Computed values

When GeHfO3 (R3m) is calculated with vdW-DF-C09 (remark: doubtful: it includes the strain energy of another functional's geometry), the formation energy from the elements is -2.74 eV per atom.